Computed values

* pristine W(110) compared with an amorphous Si₃N₄ surface carrying 4.3 NH₂ and 4.3 NH groups per nm², initial uptake of tricarbonyl(cycloheptatriene)molybdenum after the inhibitor 3-hexyne (100 Pa; a full layer wherever it stays), P_prec = 10 Pa: transition-state theory on r2SCAN+rVV10 (no better than guessing on published processes) (remark: this method missed its lab check on sticking probabilities; first steps on ideal surfaces, not a film's selectivity; one patch of a glass that a learned potential made; the limits are for a further step that takes 1 s or no time; the slab has a lower form; this approach missed its lab check on selectivity; uptake on W(110) is rough) log10 uptake-rate ratio, W(110) over Si₃N₄, at 150 °C (lower bound) -27.2, log10 uptake-rate ratio, W(110) over Si₃N₄, at 250 °C (lower bound) -22.5, log10 uptake-rate ratio, W(110) over Si₃N₄, at 350 °C (lower bound) -19.3, upper end of the range of log10(rate on W(110) / rate on Si₃N₄) for uptake at 150 °C -8.4, upper end of the range of log10(rate on W(110) / rate on Si₃N₄) for uptake at 250 °C -7.3, upper end of the range of log10(rate on W(110) / rate on Si₃N₄) for uptake at 350 °C -6.6